Formula & Space group & Case & Functional & Remark & Result \\
\hline
Se & P3121 & neutral Li interstitial, 27-atom cell, from the pure elements & SevenNet-l3i5 (machine-learned potential) & doubtful: it includes the strain energy of another functional's geometry & defect formation enthalpy ΔHf -0.93 eV \\
tetragonal rutile vanadium(IV) oxide(001) & - & 4.2 Å thick film & PBE+U & - & maximum local spin moment 1.119 μB \\
trigonal InAl5N6 & P3m1, #156 & neutral aluminum-site vacancy (site 2 of 5), 48 atoms/cell & DFT-LDA & doubtful: the moment doesn't fit the electron count, so bands are partly filled on this k-mesh & total spin magnetic moment of the cell 1.609 μB; maximum local spin moment 0.332 μB \\
rhombohedral cadmium dichloride (CdCl2) & R-3m, #166 & 2D sheet, N = 2 layers & CHGNet 0.3.0+D3(BJ) (machine-learned potential) & - & energy of cleavage 0.16 J/m^2 \\